Relaxed structures from a DFT study of Hf on Si's site next to N on O's site in SiO2 (P3221)

They can include metastable forms and reference structures, such as a clean host or a free molecule. Learned potentials proposed many of the starting structures, and made any amorphous part.

A periodic cell (HfNO95Si47, charge +2, net moment 1 μB), relaxed in r2SCAN:
144
Lattice="-12.2978 4.2601 0 -2.4596 -12.7802 0 7.3787 4.2601 10.8319" pbc="T T T"
Si -1.09 -2.028 0.02
Si -8.421 -6.363 0.061
Si -3.687 -6.175 0.06
O -2.148 -6.016 0.523
O -4.835 -9.927 0.573
O -6.918 -6.254 0.605
O -9.487 -1.993 0.615
O -4.594 -1.737 0.565
O -7.061 2.581 0.598
O -2.364 -10.36 0.67
O -11.667 -5.907 0.701
O -11.986 2.574 0.738
O -12.057 -2.608 1.048
O -2.153 -2.527 1.125
O -9.5 1.812 1.067
O -4.667 1.781 1.147
O -7.008 -2.527 1.177
O -9.335 -6.78 1.318
O -4.505 -6.742 1.327
Si -3.804 -10.497 1.636
Si -1.178 -6.472 1.738
Si -3.606 -2.222 1.747
Si -8.467 -2.354 1.831
Si -10.909 2.018 1.807
Si -6.122 2.045 1.797
Si -10.812 -6.557 1.931
Si -6.01 -6.584 1.909
O -1.715 0.812 2.165
O -1.701 -7.832 2.408
O -4.167 -3.56 2.449
O -11.385 0.583 2.379
O -6.665 0.667 2.426
O -11.394 -7.948 2.486
O -8.97 -3.72 2.521
O -6.485 -7.938 2.647
O -1.051 -5.321 2.843
O -3.483 -1.042 2.848
O -3.519 -9.608 2.916
O -8.462 -1.178 2.934
O -6.042 -5.357 2.955
O 1.531 -1.206 3.039
O -6.036 3.16 2.961
O -10.83 -5.479 3.123
Si -2.543 0.129 3.417
Si -0.084 -4.221 3.527
Si -2.579 -8.481 3.592
Si -5.075 -4.236 3.599
Si -7.546 -0.021 3.588
Si -7.564 -8.537 3.706
Si -9.933 -4.272 3.702
Si -9.826 4.194 3.688
O -0.975 -3.011 4.112
O -3.584 -7.416 4.242
O -10.925 -3.112 4.225
O -3.495 1.184 4.192
O -8.487 -7.344 4.281
O -6.003 -3.135 4.322
O -8.513 1.057 4.293
O 1.517 1.087 4.29
O -1.48 -0.458 4.484
O -1.602 -9.154 4.677
O -4.099 -4.88 4.715
O 0.755 -4.873 4.736
O -6.559 -0.616 4.729
O -9.029 -4.827 4.917
O -8.885 3.561 4.864
O -4.363 3.523 4.959
Si -1.022 -1.825 5.2
Si -3.594 -6.261 5.37
Si 1.293 -6.245 5.381
Si -6.08 -1.979 5.432
Si 1.373 2.265 5.382
Si -8.518 -6.253 5.478
Si -8.549 2.11 5.512
Si -3.695 2.15 5.476
O -2.089 -6.09 5.908
O -9.526 -1.748 5.984
O 0.378 -1.582 5.952
O -7.033 -6.043 6.059
O -4.636 -1.717 6.133
O -2.253 2.468 6.122
O 2.797 2.52 6.086
O -7.149 2.035 6.334
O -2.065 -2.256 6.367
O 0.293 1.823 6.503
O -4.551 -6.73 6.581
O 0.343 -6.722 6.599
O 2.668 -2.584 6.622
O -7.083 -2.402 6.626
O -7.041 5.999 6.649
O -4.625 1.456 6.653
Si -1.163 -6.544 7.147
Si -3.48 -2.307 7.072
Si -6.01 -6.485 7.218
Si -8.583 -2.252 7.18
Si 1.216 -2.201 7.189
Si -1.128 2.06 7.195
Si 3.779 1.986 7.252
Si -6.017 1.767 7.426
O -3.806 -3.768 7.654
O -1.644 -7.933 7.813
O 0.532 -3.544 7.756
O 3.231 -7.88 7.86
O -1.562 0.638 7.876
O 3.241 0.599 7.886
O -4.048 4.922 7.901
O -1.265 -5.387 8.271
O -5.92 -5.279 8.303
O 3.674 -5.341 8.33
O -3.378 -1.244 8.406
O 1.315 -1.118 8.387
O -5.889 3.049 8.382
O -1.085 3.147 8.379
O 3.832 3.104 8.416
O -6.399 0.447 8.5
Si -4.859 -4.195 8.835
Si -0.339 -4.248 8.914
Si 2.335 -8.548 9.034
Si -2.342 -0.086 9.031
Si 2.247 0.034 9.028
Si -4.947 4.205 9.021
Si -0.137 4.3 9.002
Si 4.443 -4.302 9.234
O -5.536 -2.767 9.228
O 1.31 1.211 9.605
O -1.053 5.494 9.577
O 1.427 -7.413 9.727
O -1.241 -3.143 9.674
O 3.616 -3.033 9.692
O -3.565 0.79 9.756
O -5.848 5.288 9.782
Hf -5.005 -1.054 9.901
O 0.611 -4.913 10.02
O -3.946 3.449 10.049
O -4.083 -4.777 10.119
O 5.792 3.581 10.122
O -1.475 -0.67 10.233
O 0.739 3.689 10.217
O 3.118 -0.557 10.268
N 5.258 -5.167 10.588
Si 1.16 -6.216 10.76
Si -3.562 2.114 10.822
Si 1.303 2.297 10.808
Si -1.122 6.601 10.753

A periodic cell (HfNO95Si47, charge +1, net moment 2 μB), relaxed in r2SCAN:
144
Lattice="-12.2978 4.2601 0 -2.4596 -12.7802 0 7.3787 4.2601 10.8319" pbc="T T T"
Si -6.077 -10.509 0.015
Si -8.416 -6.282 0.017
Si -11.067 -2.104 0.002
Si -1.21 -2.001 0.021
Si -8.537 2.231 0.029
O -6.95 -5.988 0.613
O -2.225 -5.999 0.556
Hf -13.38 -5.434 0.58
O -4.673 -1.808 0.641
O -12.033 2.498 0.63
O -4.617 -10.299 0.681
O -11.513 -5.82 0.741
O -7.089 2.47 0.675
O -9.712 -1.814 0.805
O -12.174 -2.81 1.003
O -7.168 -2.477 1.117
O -9.576 1.714 1.148
O -4.571 -6.755 1.201
O -2.204 -2.493 1.198
O -4.616 1.775 1.182
O -9.259 -6.909 1.261
O -2.22 -10.936 1.498
Si -1.262 -6.586 1.696
Si -6.04 -6.527 1.837
Si -3.684 -2.298 1.818
Si -11.034 1.978 1.788
Si -6.071 1.994 1.836
Si -10.701 -6.605 1.901
Si -8.577 -2.274 1.862
Si -3.762 -10.807 1.953
O -1.831 -8.084 2.223
O -11.499 -7.935 2.348
O -6.575 -7.921 2.439
O 0.716 -3.668 2.411
O -8.995 -3.687 2.521
O -4.178 -3.692 2.465
O -6.577 0.603 2.472
O -1.823 0.567 2.498
O -1.057 -5.56 2.907
O 1.35 -1.142 2.928
O -6.013 -5.445 3.039
O -3.671 -1.203 3.009
O -8.47 -1.142 3.007
O -6.008 3.126 2.987
O -3.777 -9.656 3.111
O -10.673 -5.609 3.173
Si -10.002 4.277 3.53
Si -2.717 -8.55 3.601
Si -7.506 -8.523 3.62
Si -0.171 -4.354 3.569
Si -7.522 0.003 3.638
Si -9.864 -4.324 3.721
Si -5.098 -4.272 3.662
Si -2.719 -0.09 3.671
O -3.485 -7.29 4.218
O -1.137 -3.257 4.247
O 1.388 1.189 4.165
O -8.409 -7.357 4.277
O -10.917 -3.232 4.273
O -6.034 -3.127 4.308
O -3.615 1.061 4.346
O -8.444 1.17 4.261
O -1.653 -9.119 4.665
O 0.794 -4.972 4.699
O -9.086 3.693 4.711
O -4.155 -4.855 4.843
O -1.727 -0.739 4.767
O -6.589 -0.614 4.802
O -4.096 3.623 4.765
O -8.901 -4.828 4.911
Si 1.324 -6.325 5.393
Si -1.158 -2.11 5.393
Si -3.627 2.24 5.448
Si -8.515 2.345 5.368
Si 1.331 2.283 5.352
Si -8.475 -6.279 5.48
Si -3.589 -6.231 5.454
Si -6.063 -1.985 5.456
O -7.044 2.726 5.923
O -9.501 -1.811 5.997
O 0.315 -1.845 5.99
O 2.781 2.528 6.009
O -7.024 -6.104 6.149
O -2.119 -5.991 6.065
O -4.581 -1.759 6.063
O -2.166 2.45 6.093
O 0.322 1.801 6.514
O -4.559 -6.778 6.637
O 0.335 -6.775 6.585
O -2.132 -2.595 6.591
O 2.813 -2.4 6.572
O -4.655 1.811 6.615
O -7.072 6.006 6.596
O -7.034 -2.432 6.677
Si -6.145 2.13 7.123
Si -1.117 -6.507 7.228
Si -3.572 -2.258 7.218
Si -8.541 -2.225 7.226
Si 1.331 -2.236 7.19
Si -1.113 1.987 7.226
Si 3.757 2.026 7.201
Si -6.017 -6.564 7.309
O -6.883 0.776 7.585
O -1.669 -7.883 7.857
O 3.28 -7.859 7.918
O -4.151 -3.608 7.901
O 0.869 -3.636 7.851
O -1.548 0.583 7.895
O 3.203 0.663 7.86
O -4.059 4.856 8.013
O 3.713 -5.315 8.348
O 1.321 -1.089 8.332
O 3.823 3.167 8.344
O -5.987 -5.387 8.445
O -1.029 -5.386 8.386
O -3.461 -1.149 8.381
O -1.056 3.116 8.383
O -6.07 3.163 8.362
Si 4.557 -4.032 8.827
Si 2.295 -8.495 9.032
Si -0.079 -4.243 9.012
Si -2.506 -0.031 9.04
Si 2.226 0.068 9.001
Si -0.148 4.287 9.019
Si -5.011 -4.281 9.065
Si -5.114 4.243 9.081
O 3.601 -2.93 9.522
O -1.013 -3.087 9.637
O -3.466 1.127 9.624
O 1.272 1.222 9.599
O -1.105 5.434 9.64
O 1.355 -7.356 9.674
O -6.055 5.397 9.693
N -5.839 -2.923 9.919
O -6.663 -0.166 9.955
O 0.826 -4.851 10.205
O 3.112 -0.5 10.24
O 5.66 3.644 10.207
O 0.768 3.71 10.219
O -4.113 -4.864 10.252
O -1.641 -0.646 10.26
O -4.286 3.544 10.285
Si 3.654 -1.913 10.783
Si 1.243 2.289 10.816

A periodic cell (HfNO95Si47, net moment 1 μB), relaxed in r2SCAN:
144
Lattice="-12.2978 4.2601 0 -2.4596 -12.7802 0 7.3787 4.2601 10.8319" pbc="T T T"
Si -6.054 -10.511 0.009
Si -8.437 -6.286 0.031
Si -11.011 -2.059 0.008
Hf -13.367 -6.006 0.063
O -6.957 -6.005 0.604
O -2.172 -6.011 0.564
O -4.625 -1.803 0.64
O -12.002 2.486 0.616
O -7.078 2.48 0.628
O -4.598 -10.287 0.669
O -11.572 -5.787 0.728
O -9.573 -1.786 0.681
O -12.036 -2.574 1.145
O -4.558 -6.748 1.198
O -7.09 -2.498 1.156
O -2.166 -2.51 1.165
O -9.543 1.734 1.161
O -4.606 1.791 1.174
O -9.298 -6.848 1.287
O -2.2 -11.044 1.41
Si -1.208 -6.554 1.746
Si -6.028 -6.522 1.823
Si -8.536 -2.262 1.825
Si -3.632 -2.305 1.813
Si -11.008 1.99 1.788
Si -6.073 2.012 1.801
Si -3.702 -10.797 1.919
Si -10.759 -6.526 1.897
O -1.748 -7.969 2.344
O -11.519 -7.881 2.361
O -6.569 -7.909 2.441
O 0.75 -3.646 2.436
O -6.58 0.624 2.442
O -9.018 -3.653 2.482
O -4.133 -3.692 2.469
O -1.821 0.602 2.491
O -1.116 -5.449 2.927
O 1.357 -1.119 2.919
O -6.008 -5.421 3.008
O -3.613 -1.209 3.003
O -8.456 -1.132 2.98
O -6.021 3.143 2.955
O -3.673 -9.652 3.065
O -10.708 -5.545 3.179
Si -10.005 4.301 3.534
Si -7.521 -8.513 3.603
Si -2.648 -8.52 3.587
Si -0.183 -4.3 3.582
Si -7.511 0.015 3.612
Si -9.87 -4.276 3.705
Si -5.078 -4.27 3.651
Si -2.705 -0.055 3.663
O -3.502 -7.299 4.184
O -1.115 -3.163 4.249
O -8.439 1.17 4.249
O 1.368 1.185 4.191
O -8.437 -7.352 4.251
O -10.875 -3.166 4.297
O -6.006 -3.109 4.279
O -3.641 1.073 4.327
O -1.687 -9.115 4.744
O 0.759 -4.926 4.734
O -9.08 3.691 4.703
O -4.173 -4.876 4.849
O -1.722 -0.664 4.79
O -6.56 -0.597 4.764
O -4.133 3.621 4.76
O -8.881 -4.805 4.867
Si -8.478 -6.26 5.444
Si -3.6 -6.27 5.421
Si 1.314 -6.272 5.423
Si -6.066 -1.977 5.434
Si -1.159 -2.04 5.412
Si -3.656 2.241 5.444
Si -8.53 2.336 5.366
Si 1.291 2.273 5.383
O 0.307 -1.776 6.028
O 2.741 2.505 6.049
O -7.069 2.688 5.962
O -7.015 -6.115 6.093
O -2.151 -6.01 6.076
O -4.603 -1.762 6.089
O -9.54 -1.717 6.07
O -2.197 2.449 6.093
O -4.57 -6.921 6.54
O 0.28 1.743 6.529
O 0.31 -6.775 6.584
O -2.135 -2.541 6.599
O -7.084 -2.425 6.602
O 2.786 -2.422 6.552
O -4.677 1.794 6.612
O -7.079 6.041 6.565
Si -6.016 -6.693 7.216
Si -1.142 -6.523 7.232
Si -3.597 -2.31 7.23
Si -8.544 -2.211 7.249
Si 1.323 -2.23 7.204
Si -1.158 1.957 7.228
Si 3.758 2.017 7.206
Si -6.163 2.08 7.154
O -6.859 0.71 7.627
O -4.113 -3.728 7.808
O 0.823 -3.625 7.848
O -4.142 4.718 7.833
O -1.676 -7.905 7.867
O 3.237 -7.866 7.869
O -1.654 0.563 7.884
O 3.246 0.637 7.868
O -5.885 -5.633 8.414
O -1.046 -5.401 8.389
O 3.753 -5.35 8.422
O -3.521 -1.225 8.437
O 1.361 -1.106 8.365
O -6.102 3.092 8.412
O -1.059 3.077 8.392
O 3.823 3.143 8.362
Si 4.595 -4.059 8.906
Si 2.308 -8.509 9.021
Si -5.05 -4.373 8.964
Si -0.101 -4.255 9.017
Si 2.278 0.048 9.022
Si -5.102 4.199 9.031
Si -0.15 4.249 9.027
Si -2.574 -0.063 9.06
N -6.106 -3.139 9.441
O 3.622 -2.927 9.529
O 1.32 1.203 9.614
O 1.373 -7.379 9.688
O -1.039 -3.122 9.676
O -3.522 1.084 9.679
O -5.999 5.387 9.651
O -1.108 5.384 9.656
O -6.66 -0.146 10.076
O -4.129 -4.891 10.194
O 0.839 -4.865 10.18
O -1.64 -0.657 10.237
O -4.178 3.576 10.198
O 5.695 3.624 10.175
O 0.783 3.677 10.218
O 3.169 -0.505 10.258
Si 3.713 -1.924 10.803
Si 6.211 2.241 10.82
Si 1.289 2.273 10.827
Si -1.161 6.497 10.828
